Calculated properties

HISS predicts that a missing O atom near the interface of SiO₂ with 4H-SiC(112̄0) (4.9 Å into the amorphous SiO2 from interface 1, at a site bonded to 2 Si, Fermi level at the VBM of 4H-SiC, against O2 molecules) (remark: one site in one model; not checked against measurements) has a formation energy of the defect with charge q = +1 of 4.77 eV and a formation energy of the defect with charge q = 0 of 5.92 eV.
r2SCAN on r2SCAN+rVV10 geometries predicts that one N2 molecule in amorphous SiO₂ (low density) (remark: not checked against measurements; the glass is a bond-switching model; in some cells one of the path's saddles is unconfirmed, so the barrier may be too low, or the top is approximate, as no saddle converged, or what the saddle joins is unconfirmed, or the barrier is only a lower bound for its path) has a median permeation activation energy EP (5 cells, maximum along the most favorable pathway through the glass, measured from the free gas) of 0.14 eV and a migration barrier from the lowest-energy site to the highest saddle point on the most favorable path through the glass, median across 5 simulation cells of 0.22 eV.
ωB97M-V//r2SCAN+rVV10 predicts that the reaction O-H* + MoCp2H2 → O-MoH(C5H5)2* + H2 (MoCp2H2 = bis(cyclopentadienyl)dihydridomolybdenum) on hydroxylated ZrO₂(1̄11) in the monoclinic phase, with 4.5 bridging OH/nm² (simulation cell cross-section 1.33 nm²) (remark: not checked against measurements) has an adsorbed-product state energy with respect to the isolated reactants of -0.75 eV, a reaction energy from the separated reactants to the separated products of -0.56 eV and an energy cost of desorbing the volatile by-product of 0.19 eV.
r²SCAN gives one Cl atom replacing one O atom in a-InGaZnO₄ at a reduced density of 4.75 g/cm³ (site-averaged value) (remark: a learned potential made the glass; not checked against measurements; the sites that gave a value needn't be typical) a ΔE_rxn of O vacancy filling (½Cl₂ reference, charge 0 → +1, EF = EC, negative when favored) of -2.14 eV and a ΔE_rxn of O vacancy filling (½Cl₂ reference, charge +2 → +1, EF = EC, negative when favored) of -2.58 eV.
rev-vdW-DF2//r2SCAN+rVV10 gives the reaction [C4H9S]* + Ru(EtCp)2 → EtCp* + [C4H9S]Ru(EtCp) (Ru(EtCp)2 = bis(ethylcyclopentadienyl)ruthenium) at a full inhibitor layer of butanethiol (bound by BuSH + OH* → C4H9S* + H2O; 3.1 per nm²) on amorphous Ta2O5 with 4.7 OH per nm² (1.27 nm² cell) (remark: not checked against measurements; one patch of a glass that a learned potential made; the separated products may be too high; the slab has a lower form) a reaction energy from the separated reactants to the separated products of 1.59 eV.
r²SCAN gives Pt at a substitutional site in W (remark: the same calculation in PBEsol missed its lab check) a defect relaxation volume of -0.2 Å3, a strain derivative of the formation energy under tensile biaxial strain in the (110) plane of 5 meV/% and a dE_f/dε (uniaxial stress ∥ [100], tensile ε > 0) of 2 meV/%.
rev-vdW-DF2 gives Mg(C₅H₅)₂(s) (hypothetical P21/c molecular crystal with 2 formula units in the primitive cell, packing taken from the Fe analog) a D_calc of 1.245 g/cm3, a unique-axis lattice constant of 8.179 Å and a lowest optical phonon frequency at q = 0 of 37 cm-1.
harmonic transition-state theory on RPBE//rev-vdW-DF2 predicts that the reaction CH3CCHC(CH3)O* → CH3CCHCCH3* + O* on Al/Sc-terminated Al3Sc(111) has a log10 of the forward rate coefficient in s⁻¹ at 200 °C of 6.3, a log10 of the forward rate coefficient in s⁻¹ at 300 °C of 7.5, a log10 of the forward rate coefficient in s⁻¹ at 400 °C of 8.4 and a 300 °C reverse rate constant per site at unit coverages, log10(k/s⁻¹) of -6.0.
r2SCAN ΔSCF on r2SCAN+rVV10 geometries predicts that a surface Hf atom (bonded to 6 O, and to Cl of the adsorbate; 1.3 Å below the adsorbate-free surface's top heavy atom; one of 2 alike) beside intact adsorbed BCl3 on bare monoclinic HfO2(-111) (coverage 0.76 per nm²) (remark: its lab check passed, but had no case like this; its calibration, in a metal, may not carry over; less sure for a transition metal in a compound) has a Hf 4f7/2 binding energy (referenced to the vacuum level of the adsorbate-free surface, calibrated to one measured line) of 21.69 eV.
transition-state theory on r2SCAN+rVV10 gives Cu/β-Si₃N₄(0001) (single adatom, clean surface) (remark: this method missed its lab check on barriers; the surface is metastable, as it has a lower form) a single-path hopping rate in the most favorable direction at 25 °C of 2.7 s⁻¹, a single-path hopping rate in the most favorable direction at 100 °C of 720 s⁻¹, a single-path hopping rate in the most favorable direction at 250 °C of 410000 s⁻¹ and a single-path hopping rate in the most favorable direction at 400 °C of 1.4e+07 s⁻¹.
HSE06 on r2SCAN geometries gives an O vacancy holding two H (charge +1; as H2; the missing O was bonded to 1 In and 2 Ga; nearest metals Ga at 1.9 Å, Ga at 2.2 Å, In at 2.4 Å, Ga at 3.3 Å and Ga at 3.6 Å) in amorphous In-Ga oxide (In:Ga = 1:5) (remark: not checked against measurements; a learned potential made the glass; this form is never the stable one in HSE06) an overall ESR hyperfine broadening from In, Ga and H nuclei (standard deviation σ) of 59.4 mT, a standard deviation σ of the entire In, Ga and H hyperfine pattern in ESR after removing the nucleus with the largest contribution of 27.9 mT and a spin participation ratio (as a fraction of a cell of about 180 atoms) of 0.041.
LAK on r2SCAN geometries gives an O atom (of a hydroxyl; neighbours In at 2.08 Å (which has 5 O), In at 2.10 Å (6 O); H at 1.013 Å; 1.01 Å from the defect) at interstitial H (charge -1; as a hydroxyl; nearest metals In at 2.6 Å, In at 2.7 Å, In at 2.8 Å, In at 2.8 Å and Zn at 3.1 Å) in non-crystalline In–Ga–Zn oxide with [In]:[Ga]:[Zn] = 4:2:3 (remark: such values missed their lab check; a learned potential made the glass; it may ionize in a larger cell; metals trap two of the electrons, and in HSE06 such forms are almost never as stable as charge +1; includes a lasting rearrangement of the glass) a NQCC C_Q for ¹⁷O of 5.57 MHz and an EFG tensor asymmetry of 0.56.
PBE0-D3(BJ)//ωB97X-D3(BJ) predicts that the gas-phase ion-pair formation e⁻ + ZnMe2 → ZnMe⁺ + CH3⁻ + e⁻ (remark: not checked against measurements) has a minimum energy thermochemically required for the reaction at 0 K of 10.42 eV.
HISS gives Ni at a substitutional site in Si (total magnetic moment 0 μB for q = 0 and 1 μB for q = -1) (remark: the spin is unsure) a total mass-weighted distortion ΔQ (0/-1) of 3.03 amu^½ Å and a peak atomic displacement for the 0/-1 charge-state pair of 0.19 Å.
ωB97X-D3(BJ) gives an intermediate in the gas-phase oxidative addition of H₂ to RuCl₂(CO)₂ to give RuH₂Cl₂(CO)₂ (2S+1 = 1, both reactant-side and product-side bonds present) a d(H–H) of the breaking bond of 0.80 Å, a Mayer bond order of the hydrogen–hydrogen bond that breaks during the reaction of 0.72, a separation of the ruthenium and hydrogen atoms between which the reaction forms a bond of 1.89 Å and a Ru–H Mayer BO (bond made in the reaction) of 0.23.
r2SCAN-D4//ωB97X-D3(BJ) predicts that the gas-phase EI fragmentation pathway FeF(CO)₄ + e⁻ → [FeF(CO)₃]⁺ + CO + 2e⁻ (remark: not checked against measurements) has a minimum energy thermochemically required for the reaction at 0 K of 9.55 eV.
LDA predicts that MgO in the rock-salt structure with Be occupying 1 of the 16 Mg sites in the cell (fully relaxed, space group R3m, pseudocubic a ≤ b ≤ c, single-domain response at constant strain, 0 K) (remark: not checked against measurements; r2SCAN+rVV10 misses the rise in permittivity seen in real (Be,Mg)O films) has a differential permittivity along c averaged over fields from −1 to +1 MV/cm of 9.95, an induced polarization at 1 MV/cm in the stiffer direction along the c axis of 0.79 μC cm⁻², a charged energy density at 1 MV/cm along c, in the less polarisable sense of 0.40 J/cm³, an induced dipole moment per unit volume at 1 MV/cm along +c or −c, whichever is dielectrically softer of 0.80 μC cm⁻² and a stored energy density W at E = 1 MV/cm (E ∥ c, softer sense) of 0.40 J/cm³.
PBEsol predicts that tetragonal P42/nmc Hf₀.₅Zr₀.₅O₂ with Mg substituting 3.12% of the cation sites and charge-compensating vacancies on 1.56% of the O sites (0 GPa, Zr₁₆Hf₁₅MgO₆₃ quasirandom supercell, single configuration) (remark: the same calculation in r2SCAN+rVV10 missed its lab check) has an energy relative to the polar o-phase (Pca2_1) of 35.4 meV per formula unit.
r²SCAN gives an unsupported 1.73-nm-thick nanosheet with (100) faces, made of Mo (Im3̄m) (11-atomic-layer-thick film) an electronic density of states at the Fermi energy, N(EF) of 0.739 states/(eV atom).
r2SCAN+rVV10 gives the reaction CH3* + H* → CH4(g) (recombinative desorption) at the two atoms of one dimer (Ge-CH3 and Ge-H) on otherwise H-covered Si(001) with a (2×1) reconstruction (periodic surface cell, 2.36 nm²) (remark: not checked against measurements) an energy change of reaction, final state = separated products of 1.18 eV, a ΔE_rxn (adsorbed products, before desorption) of 1.00 eV and an energy needed to release the adsorbed product into the gas phase of 0.18 eV.
r2SCAN+rVV10//rev-vdW-DF2 gives SiHCl₂ adsorbate on NiSi₂(111), Si-terminated (remark: the same calculation in rev-vdW-DF2 missed its lab check) an E_form (ref. HCl(g), SiH₄(g), H₂(g)) of -2.57 eV.
r2SCAN+rVV10 predicts that butyltrihydroxysilane adsorbed on a-Al₂O₃ with an OH site density of 7.2 sites/nm² (simulation cell cross-section 1.11 nm²) (remark: one patch of a glass that a learned potential made; the slab has a lower form) has a change in the cell's dipole moment on adsorption (positive if its positive end points outward) of 0.10 e Å, an adsorption-energy ZPE correction of 0.12 eV and a harmonic adsorption entropy at 250 °C and 1 bar of -250 J/(mol K).
LAK on r2SCAN geometries predicts that Si3Ge (P-4m2) with Ga on 2.08% of the Si sites (7.5×10²⁰ cm⁻³) (ordered alloy, periodic array of neutral dopants, site beside 2 Si and 2 Ge, at the undoped r2SCAN lattice, site symmetry mm2, no spin-orbit coupling) (remark: not checked against measurements) has a calculated intrinsic band gap of the host material of 0.929 eV.
DD-PBE0 predicts that oxygen interstitial defect in amorphous In-Ga-Zn oxide of metal composition In:Ga:Zn = 1:2:1 (site whose q = 0 relaxed structure is a peroxide, cation distances 1.91 Å (Ga) and 2.11 Å (Ga) for one O, 1.95 Å (Ga) and 2.03 Å (Zn) for the other) (remark: a learned potential made the glass; not checked against measurements, and a related check on crystals missed; a single hole may be bound too weakly; one site in one model; includes a lasting rearrangement of the glass) has an acceptor level (0/-) below Ec of 0.78 eV, a double acceptor level (-/2-) below Ec of 1.93 eV, an acceptor level (0/-) above Ev of 2.96 eV and a double acceptor level (-/2-) above Ev of 1.82 eV.